{"compound": "ZrEuAs2", "space_group": "R-3m", "method": "r²SCAN", "formation energy [eV/atom]": -1.47}